Simulation summary

Task: estimate the ωB97M-V/SMD//B3LYP-D4 result for the aqueous cleavage of the Si-C bond of Si(OH)F2-CH2SiH3 (a cluster model of SiC or SiCO) by water (3 further explicit waters, in pure water, associative path) (remark: this method missed its lab check).
Answer: gas-phase electronic part of the Gibbs energy barrier at 25 °C 155.4 kJ/mol, continuum solvation part of the Gibbs energy barrier at 25 °C -42.1 kJ/mol, zero-point part of the Gibbs energy barrier at 25 °C 0.0 kJ/mol, thermal enthalpy part of the Gibbs energy barrier at 25 °C -2.0 kJ/mol and entropic (-TΔS) part of the Gibbs energy barrier at 25 °C 48.8 kJ/mol

Task: estimate the ωB97M-V/SMD//B3LYP-D4 result for the H3PO4-induced splitting of the Si–N bond in a water-solvated silicon nitride cluster (Si(NH2)(OH)2-NH2) (3 further explicit waters, etchant at 1 mol/L, associative path) (remark: this method missed its lab check; ωB97M-V's Si-N barriers are far below those from measured etch rates).
Answer: gas-phase electronic part of the Gibbs energy barrier at 25 °C 19.2 kJ/mol, continuum solvation part of the Gibbs energy barrier at 25 °C 33.0 kJ/mol, zero-point part of the Gibbs energy barrier at 25 °C -13.7 kJ/mol, thermal enthalpy part of the Gibbs energy barrier at 25 °C 3.0 kJ/mol and entropic (-TΔS) part of the Gibbs energy barrier at 25 °C -6.9 kJ/mol

Q: What does ωB97M-V/SMD//B3LYP-D4 give for the breaking of the Zr-O bond in a cluster model of ZrO2, Zr(OH)2F-OZr(OH)3, on reaction with HCl in the aqueous phase (3 further explicit waters, etchant at 1 mol/L, its parts already together, a path on which the metal first binds the new group) (remark: this method missed its lab check; the metal has fewer neighbors than in many solids, so may react far more easily than its film; the metal may hold too few waters; ωB97M-V's barriers on metals are below measured ones; forms with a further bridge, which can be much lower, were left out)?
A: The gas-phase electronic part of the Gibbs energy barrier at 25 °C is 64.7 kJ/mol, the continuum solvation part of the Gibbs energy barrier at 25 °C is -9.9 kJ/mol, the zero-point part of the Gibbs energy barrier at 25 °C is -2.9 kJ/mol, the thermal enthalpy part of the Gibbs energy barrier at 25 °C is -2.0 kJ/mol and the entropic (-TΔS) part of the Gibbs energy barrier at 25 °C is 3.9 kJ/mol.

Q: What does ωB97M-V/SMD//B3LYP-D4 give for aqueous Si–O bond cleavage by H2O, assisted by H3PO4, in the low-k organosilicate model cluster Si(OSiH3)2(CH3)-OSiH3 (3 further explicit waters, etchant at 1 mol/L, associative path) (remark: this method missed its lab check)?
A: The gas-phase electronic part of the Gibbs energy barrier at 25 °C is 49.2 kJ/mol, the continuum solvation part of the Gibbs energy barrier at 25 °C is -12.7 kJ/mol, the zero-point part of the Gibbs energy barrier at 25 °C is 7.1 kJ/mol, the thermal enthalpy part of the Gibbs energy barrier at 25 °C is -2.4 kJ/mol and the entropic (-TΔS) part of the Gibbs energy barrier at 25 °C is 64.6 kJ/mol.